DFT results

Formula; Symmetry; Case; Method; Remark; Result
intermetallic SrYAl2; Amm2; -; LDA; -; "density of states within about 0.2 eV of the Fermi level 0.632 states/eV per atom; mean Fermi velocity 3.121 10⁵ m/s"
BaMgTl3; I-4m2; -; r2SCAN; -; density of states within about 0.2 eV of the Fermi level 0.364 states/eV per atom
intermetallic Nb5Ir; Cmmm; -; r2SCAN+SOC; -; density of states within about 0.2 eV of the Fermi level 0.541 states/eV per atom
intermetallic IrPt2Ni; Pmmm; -; PBEsol+SOC; -; "density of states within about 0.2 eV of the Fermi level 1.540 states/eV per atom; largest spin moment on one atom 0.070 μB; largest orbital moment on one atom, in size 0.004 μB"
Ca2HfZrSbP3; Pm; -; vdW-DF3-opt2; -; density of states within about 0.2 eV of the Fermi level 0.182 states/eV per atom
ScSnO2 (scandium tin oxide); R-3m; -; PBEsol; -; "density of states within about 0.2 eV of the Fermi level 0.105 states/eV per atom; shear modulus (Hill average) 54.60 GPa; Young's modulus (Hill average) 143.1 GPa; elastic constant C11 222.4 GPa; elastic constant C12 81.02 GPa; elastic constant C13 54.76 GPa"
intermetallic Au2AgSn2; P3m1; -; r2SCAN; -; "density of states within about 0.2 eV of the Fermi level 0.341 states/eV per atom; Drude plasma energy (mean over directions) 6.513 eV; Drude plasma energy (in the basal plane) 6.852 eV; Drude plasma energy (along c) 5.775 eV; resistivity times mean free path, ρλ (mean over directions) 13.14 10⁻¹⁶ Ω m²; resistivity times mean free path, ρλ (in the basal plane) 12.09 10⁻¹⁶ Ω m²"
NbCdGa2; P4/mmm; -; MS2; -; "density of states within about 0.2 eV of the Fermi level 0.584 states/eV per atom; mean Fermi velocity 4.606 10⁵ m/s"
TiNb2Sb; P42/mmc; -; LDA; -; density of states within about 0.2 eV of the Fermi level 1.312 states/eV per atom
TaRuNiCu; Pmmm; -1.6% biaxial strain in the (001) plane; PBEsol; -; "density of states within about 0.2 eV of the Fermi level 0.186 states/eV per atom; mean Fermi velocity 4.191 10⁵ m/s; energy relative to the unstrained cell 9.435 meV/atom; mean in-plane stress, positive in tension -7.533 GPa"
Zr2TaNbGe2; P-4m2; -; HISS+SOC; -; density of states within about 0.2 eV of the Fermi level 0.285 states/eV per atom
ZrRuCoP2 (zirconium ruthenium cobalt phosphide); I-4m2; -; HISS+SOC; -; density of states within about 0.2 eV of the Fermi level 0.272 states/eV per atom
ZnGePAs; R3m; -; r2SCAN; -; density of states within about 0.2 eV of the Fermi level 0.044 states/eV per atom
ordered Sn0.25Ge0.75; R3m; +0.5% biaxial strain in the (0001) plane; HSE06; -; density of states within about 0.2 eV of the Fermi level 0.023 states/eV per atom
La4Cu3Ge; Pmm2; +2.4% biaxial strain in the (001) plane, other dimensions held; LDA; -; density of states within about 0.2 eV of the Fermi level 1.193 states/eV per atom
Y2AgSi (yttrium silver silicide); Fm-3m; on the lattice of La2AgSi; HSE12s; -; "density of states within about 0.2 eV of the Fermi level 0.733 states/eV per atom; mean Fermi velocity 4.113 10⁵ m/s"
LaZnN (lanthanum zinc nitride); P42/mmc; -; PBEsol; -; "density of states within about 0.2 eV of the Fermi level 0.583 states/eV per atom; shear modulus (Hill average) 50.97 GPa; Young's modulus (Hill average) 130.9 GPa; elastic constant C11 167.9 GPa; elastic constant C12 73.14 GPa; elastic constant C13 74.72 GPa"
RhPtAs (rhodium platinum arsenide); F-43m; -; HSEsol+SOC; -; "density of states within about 0.2 eV of the Fermi level 0.395 states/eV per atom; mean Fermi velocity 4.606 10⁵ m/s"
AuSb (gold antimonide); P21/m; -; rev-vdW-DF2; -; "density of states within about 0.2 eV of the Fermi level 0.438 states/eV per atom; mean Fermi velocity 10.44 10⁵ m/s"
InCu2SiS4; I-42m; on the lattice of AuCu2SiS4; TM; -; density of states within about 0.2 eV of the Fermi level 0.247 states/eV per atom
ordered WSi0.5Ge0.5; P2/m; on the lattice of Ti2SiGe; WC; -; "density of states within about 0.2 eV of the Fermi level 0.807 states/eV per atom; mean Fermi velocity 4.521 10⁵ m/s"
InSnSb (indium tin antimonide); P63mc; -2.4% uniaxial strain along [0001]; HSEsol+SOC; doubtful; density of states within about 0.2 eV of the Fermi level 0.341 states/eV per atom
In2B2N2SbAs; Cm; -; r2SCAN; -; density of states within about 0.2 eV of the Fermi level 0.091 states/eV per atom
intermetallic In4LaY; F-43m; -; HSE06; -; "density of states within about 0.2 eV of the Fermi level 0.351 states/eV per atom; shear modulus (Hill average) 31.30 GPa; Young's modulus (Hill average) 80.37 GPa; elastic constant C11 112.7 GPa; elastic constant C12 36.60 GPa; elastic constant C44 27.45 GPa"